{"compound": "InGaZnO4 with an amorphous structure", "system": "Zn atom (neighbours O at 1.98, 2.03, 2.04 and 2.14 Å; H at 1.71 Å; nearest metal Ga at 2.84 Å; 1.71 Å from the defect) at interstitial H (charge -1; as H on metal; nearest metals Zn at 1.7 Å, Ga at 1.8 Å, Zn at 2.7 Å, Ga at 2.9 Å and Zn at 3.0 Å)", "method": "HSE06 ΔSCF on r2SCAN geometries", "remark": "not checked against measurements; a learned potential made the glass; usually not the lowest form at this charge; without the cell's charged background, about 0.2 eV higher per unit of positive charge", "zinc 2p core-level binding energy minus its mean value in the film without defects [eV]": -0.14}
{"compound": "a-In–Ga–Zn–O with cation ratio In:Ga:Zn = 2:1:2", "system": "Zn atom (neighbours O at 1.93, 2.01 and 2.03 Å; H at 1.67 Å; nearest metal Zn at 2.74 Å; 1.67 Å from the defect) at an O vacancy holding one H (charge +1; as H on metal; the missing O was bonded to 1 In, 1 Ga and 2 Zn; nearest metals Zn at 2.0 Å, Zn at 2.0 Å, Ga at 2.2 Å, In at 2.9 Å and Zn at 3.1 Å)", "method": "HSE06 ΔSCF on r2SCAN geometries", "remark": "not checked against measurements; a learned potential made the glass; includes a lasting rearrangement of the glass; without the cell's charged background, about 0.2 eV higher per unit of positive charge", "zinc 2p core-level binding energy minus its mean value in the film without defects [eV]": 0.68}
{"compound": "a-In-Zn-O (cation ratio In:Zn = 1:3)", "system": "Zn atom (with a share of the trapped electrons; neighbours O at 1.85, 1.89 and 2.04 Å; nearest metal Zn at 2.61 Å; 1.92 Å from the defect) at an O vacancy (charge 0; the missing O was bonded to 1 In and 3 Zn; nearest metals Zn at 1.7 Å, In at 1.9 Å, Zn at 1.9 Å, Zn at 2.2 Å and Zn at 3.0 Å)", "method": "r2SCAN ΔSCF", "remark": "not checked against measurements; a learned potential made the glass; it may ionize in a larger cell", "zinc 2p core-level binding energy minus its mean value in the film without defects [eV]": -0.17}
{"compound": "amorphous Ga-Zn oxide (Ga:Zn = 1:2)", "system": "Zn atom (neighbours O at 1.92, 1.94, 2.01 and 2.02 Å; nearest metal Zn at 2.74 Å), defect-free, quenched sample 1", "method": "LAK ΔSCF on r2SCAN geometries", "remark": "not checked against measurements; a learned potential made the glass", "zinc 2p core-level binding energy minus its mean value in the film without defects [eV]": 0.33}
{"compound": "amorphous In-Ga-Zn oxide (In:Ga:Zn = 1:1:4)", "system": "Zn atom (with a share of the trapped electrons; neighbours O at 1.90, 2.03 and 2.14 Å; nearest metal In at 2.45 Å; 2.64 Å from the defect) at interstitial H (charge -1; as a hydroxyl; nearest metals Ga at 2.5 Å, Zn at 2.6 Å, Zn at 2.6 Å, In at 2.6 Å and Zn at 2.7 Å)", "method": "r2SCAN ΔSCF", "remark": "not checked against measurements; a learned potential made the glass; it may ionize in a larger cell; metals trap two of the electrons, and in HSE06 such forms are almost never as stable as charge +1; without the cell's charged background, about 0.2 eV higher per unit of positive charge", "zinc 2p core-level binding energy minus its mean value in the film without defects [eV]": -0.01}
{"compound": "a-In–Ga–Zn–O with cation ratio In:Ga:Zn = 1:2:1", "system": "Zn atom (with a share of the trapped electrons; neighbours O at 1.96, 2.02 and 2.09 Å; nearest metal Zn at 2.55 Å; 1.59 Å from the defect) at an O vacancy (charge 0; the missing O was bonded to 1 Ga and 3 Zn; nearest metals Zn at 1.5 Å, Zn at 1.6 Å, Zn at 1.6 Å, Ga at 2.7 Å and In at 3.5 Å)", "method": "HSE06 ΔSCF on r2SCAN geometries", "remark": "not checked against measurements; a learned potential made the glass", "zinc 2p core-level binding energy minus its mean value in the film without defects [eV]": -0.26}
{"compound": "amorphous In-Ga-Zn oxide (In:Ga:Zn = 5:1:6)", "system": "nearest metal to an H on metal at an O vacancy holding one H (charge -1; with two electrons trapped on metals)", "method": "LAK ΔSCF on r2SCAN geometries", "remark": "not checked against measurements; a learned potential made the glass; without the cell's charged background, about 0.2 eV higher per unit of positive charge; most sites may ionize in a larger cell; some sites include a lasting rearrangement of the glass; most sites are probably less stable than at charge +1", "Zn 2p core-level shift (CLS) averaged over 4 Zn sites and referenced to the mean Zn binding energy in the defect-free film [eV]": 0.08, "minimum Zn 2p core-level binding-energy shift over 4 Zn sites (relative to the Zn mean in the defect-free film) [eV]": -0.11, "Zn 2p BE shift vs. the defect-free film's Zn mean (highest of 4 sites occupied by Zn) [eV]": 0.28}
{"compound": "amorphous In-Ga-Zn oxide (In:Ga:Zn = 1:1:2)", "system": "Zn atom (with a share of the trapped electrons; neighbours O at 2.00, 2.18 and 2.19 Å; nearest metal In at 2.56 Å; 1.62 Å from the defect) at an O vacancy holding one H (charge -1; as H on metal; the missing O was bonded to 1 In and 2 Zn; nearest metals Zn at 1.6 Å, Zn at 1.9 Å, In at 2.0 Å, Zn at 3.0 Å and Zn at 3.1 Å)", "method": "HSE06 ΔSCF on r2SCAN geometries", "remark": "not checked against measurements; a learned potential made the glass; it may ionize in a larger cell; metals trap two of the electrons, and in HSE06 such forms are almost never as stable as charge +1; without the cell's charged background, about 0.2 eV higher per unit of positive charge", "zinc 2p core-level binding energy minus its mean value in the film without defects [eV]": -0.04}
{"compound": "a-In–Ga–Zn–O with cation ratio In:Ga:Zn = 5:1:3", "system": "Zn atom (with a share of the trapped electrons; neighbours O at 1.98, 2.06, 2.09 and 2.22 Å; nearest metal In at 2.55 Å; 2.3 Å from the defect) at an O vacancy holding one H (charge -1; as H on metal; the missing O was bonded to 2 In, 1 Ga and 1 Zn; nearest metals Ga at 2.0 Å, In at 2.2 Å, In at 2.2 Å, Zn at 2.3 Å and In at 3.4 Å)", "method": "LAK ΔSCF on r2SCAN geometries", "remark": "not checked against measurements; a learned potential made the glass; it may ionize in a larger cell; metals trap two of the electrons, and in HSE06 such forms are almost never as stable as charge +1; without the cell's charged background, about 0.2 eV higher per unit of positive charge", "zinc 2p core-level binding energy minus its mean value in the film without defects [eV]": -0.44}
{"compound": "amorphous In-Zn oxide (In:Zn = 1:5)", "system": "Zn atom (neighbours O at 1.94, 1.94 and 1.95 Å; H at 1.64 Å; nearest metal Zn at 2.97 Å; 1.64 Å from the defect) at interstitial H (charge -1; as H on metal; nearest metals Zn at 1.6 Å, Zn at 1.7 Å, Zn at 2.4 Å, Zn at 2.6 Å and Zn at 3.1 Å)", "method": "LAK ΔSCF on r2SCAN geometries", "remark": "not checked against measurements; a learned potential made the glass; usually not the lowest form at this charge; without the cell's charged background, about 0.2 eV higher per unit of positive charge", "zinc 2p core-level binding energy minus its mean value in the film without defects [eV]": 0.03}
{"compound": "a-In–Ga–Zn–O with cation ratio In:Ga:Zn = 1:3:2", "system": "Zn atom (neighbours O at 1.91, 1.98 and 2.05 Å; H at 1.65 Å; nearest metal Ga at 3.03 Å; 1.65 Å from the defect) at interstitial H (charge -1; as H on metal; nearest metals Zn at 1.7 Å, Zn at 1.7 Å, Zn at 2.4 Å, Zn at 3.1 Å and In at 3.1 Å)", "method": "HSE06 ΔSCF on r2SCAN geometries", "remark": "not checked against measurements; a learned potential made the glass; usually not the lowest form at this charge; without the cell's charged background, about 0.2 eV higher per unit of positive charge", "zinc 2p core-level binding energy minus its mean value in the film without defects [eV]": -0.23}
{"compound": "a-In-Zn-O (cation ratio In:Zn = 1:2)", "system": "Zn atom (neighbours O at 1.91, 1.94 and 1.95 Å; H at 1.70 Å; nearest metal In at 2.87 Å; 1.7 Å from the defect) at an O vacancy holding one H (charge -1; as H on metal; the missing O was bonded to 2 In and 2 Zn; nearest metals Zn at 1.9 Å, Zn at 2.0 Å, In at 2.2 Å, In at 2.4 Å and Zn at 3.3 Å)", "method": "r2SCAN ΔSCF", "remark": "not checked against measurements; a learned potential made the glass; it may ionize in a larger cell; metals trap two of the electrons, and in HSE06 such forms are almost never as stable as charge +1; without the cell's charged background, about 0.2 eV higher per unit of positive charge", "zinc 2p core-level binding energy minus its mean value in the film without defects [eV]": 0.20}
{"compound": "a-Ga-Zn-O (cation ratio Ga:Zn = 1:1)", "system": "Zn atom (with a share of the trapped electrons; neighbours O at 1.94, 2.03 and 2.20 Å; nearest metal Ga at 2.57 Å; 1.75 Å from the defect) at an O vacancy (charge 0; the missing O was bonded to 2 Ga and 2 Zn; nearest metals Zn at 1.7 Å, Ga at 1.8 Å, Ga at 1.8 Å, Zn at 2.6 Å and Zn at 3.1 Å)", "method": "r2SCAN ΔSCF", "remark": "not checked against measurements; a learned potential made the glass", "zinc 2p core-level binding energy minus its mean value in the film without defects [eV]": 0.40}
{"compound": "amorphous In-Ga-Zn oxide (In:Ga:Zn = 2:1:1)", "system": "Zn atom (neighbours O at 1.91, 1.91 and 1.98 Å; H at 1.74 Å; nearest metal Zn at 3.03 Å; 1.74 Å from the defect) at an O vacancy holding one H (charge +1; as H on metal; the missing O was bonded to 3 In and 1 Zn; nearest metals Zn at 1.9 Å, In at 2.1 Å, In at 2.5 Å, In at 2.6 Å and Zn at 3.5 Å)", "method": "HSE06 ΔSCF on r2SCAN geometries", "remark": "not checked against measurements; a learned potential made the glass; without the cell's charged background, about 0.2 eV higher per unit of positive charge", "zinc 2p core-level binding energy minus its mean value in the film without defects [eV]": 0.26}
{"compound": "a-Ga-Zn-O (cation ratio Ga:Zn = 1:5)", "system": "Zn atom (with a share of the trapped electrons; neighbours O at 1.97, 1.97 and 2.17 Å; nearest metal Zn at 2.53 Å; 2.25 Å from the defect) at an O vacancy (charge 0; the missing O was bonded to 4 Zn; nearest metals Zn at 1.5 Å, Zn at 1.6 Å, Zn at 2.3 Å, Zn at 2.4 Å and Zn at 3.6 Å)", "method": "HSE06 ΔSCF on r2SCAN geometries", "remark": "not checked against measurements; a learned potential made the glass", "zinc 2p core-level binding energy minus its mean value in the film without defects [eV]": 0.11}
{"compound": "wurtzite ZnO", "space_group": "P63mc", "system": "Ru on Zn's site, charge +2, atom: Zn with 3 O at 1.90 to 1.91 Å, 5.3 Å from the defect", "method": "r2SCAN ΔSCF", "remark": "such values missed their lab check, which had only other elements", "Zn 2p binding energy shift with respect to the pristine bulk [eV]": 1.41, "initial-state component of the zinc 2p XPS chemical shift, referenced to the defect-free host [eV]": 1.56, "final-state term of the Zn 2p CLS (referenced to the defect-free bulk) [eV]": -0.15}